Computed values

Calculations on aluminum monotelluride (AlTe) in No. 225 (+1.5% uniaxial strain along [001], other dimensions held) with DFT-LDA (remark: without LO-TO splitting) yield a highest zone-center phonon of 156 cm-1.
Calculations on Nb2W4Mo3 in No. 164 with PET-OMAD-S (machine-learned potential) (remark: without LO-TO splitting) yield a highest zone-center phonon of 235 cm-1.
Calculations on silver aluminium selenide (AgAlSe2) in No. 194 with DFT (PBEsol) (remark: without LO-TO splitting) yield a highest zone-center phonon of 388 cm-1.
With DFT (PBEsol), we obtain for Ti3MoRu2 in P4/mmm (on the lattice of Zr3MoRu2) (remark: without LO-TO splitting) a highest zone-center phonon of 278 cm-1.
Calculations on La4O in Pm-3m (-2.4% biaxial strain in the (110) plane) with HISS (remark: without LO-TO splitting) yield a highest zone-center phonon of 266 cm-1.
Calculations on Co2RhNi3Mg6 in No. 71 with r2SCAN meta-GGA (remark: without LO-TO splitting) yield a highest zone-center phonon of 347 cm-1.
With SevenNet-0 (machine-learned potential), we obtain for ZrMo2B2 in I4/mmm (remark: without LO-TO splitting) a highest zone-center phonon of 817 cm-1.
With DFT (PBEsol), we obtain for ordered PbSe0.5Te0.5 in No. 25 (+2.4% uniaxial strain along [010], other dimensions held) (remark: without LO-TO splitting) a highest zone-center phonon of 83 cm-1.